Computed values

According to DFT-r2SCAN, O vacancy with added H near the amorphous HfO2/amorphous In3GaZn2O8 interface (0.5 Å deep in a-In3GaZn2O8, measured from interface 2) (remark: one site in one model; the defect moves or rebonds away from this site; a lower structure may be missing; the passivant doesn't stay bonded at the defect; includes a wider rearrangement of the stack; not checked against measurements) has a H binding energy with EF at the valence band edge of a-In3GaZn2O8 (free-atom reference, positive = bound) of 3.98 eV, an E_bind of H (isolated-atom reference, positive = stable against loss of the atom), EF at mid-gap of amorphous In3GaZn2O8 of 3.39 eV and an energy gain on capture of a free H atom (positive if bound), Fermi level at the a-In3GaZn2O8 conduction band minimum of 2.80 eV. According to B3LYP-D4/C-PCM, the aqueous-phase reaction of HF, aided by H3O⁺, with the silicon nitride model compound Si(NH2)2(OH)-NH2 to break the Si–N bond (extra explicit H2O: 3, etchant: 1 mol/L, preassociated, mechanism: associative) (remark: this method missed its lab check; another path, with a much lower barrier, may be taken instead; ωB97M-V's Si-N barriers are far below those from measured etch rates) has a Gibbs free energy increase at 25 °C between the two points that define the ωB97M-V barrier of 37.1 kJ/mol.